Simulation summary

crystal & case & theory & remark & result \\
\hline
isolated system of one neutral iron atom and one neutral arsenic atom & lowest electronic state found, relative to the separate atoms & scalar-relativistic MP2 & not checked against measurements; less sure, as one determinant describes the pair poorly & interaction energy (1 Å apart) 102.3 eV \\
isolated system of one neutral yttrium atom and one neutral iridium atom & lowest electronic state found, relative to the separate atoms & scalar-relativistic Hartree-Fock & not checked against measurements & interaction energy (0.35 Å apart) 10147.2 eV; interaction energy (0.4 Å apart) 6983.5 eV; interaction energy (0.45 Å apart) 4904.0 eV; interaction energy (0.5 Å apart) 3467.2 eV; interaction energy (0.6 Å apart) 1848.2 eV; interaction energy (0.7 Å apart) 1066.7 eV \\
isolated system of one neutral magnesium atom and one neutral iron atom & lowest electronic state found, relative to the separate atoms & scalar-relativistic MP2 & not checked against measurements & interaction energy (0.15 Å apart) 10629.5 eV; interaction energy (0.2 Å apart) 6055.8 eV; interaction energy (0.25 Å apart) 3830.1 eV; interaction energy (0.3 Å apart) 2584.0 eV; interaction energy (0.35 Å apart) 1740.3 eV; interaction energy (0.4 Å apart) 1201.4 eV \\
isolated system of one neutral calcium atom and one neutral nickel atom & lowest electronic state found, relative to the separate atoms & scalar-relativistic ωB97M-V & not checked against measurements & interaction energy (1.1 Å apart) 38.21 eV; interaction energy (1.2 Å apart) 22.83 eV; interaction energy (1.3 Å apart) 13.29 eV; interaction energy (1.4 Å apart) 7.534 eV; interaction energy (1.5 Å apart) 4.136 eV; interaction energy (1.6 Å apart) 2.162 eV \\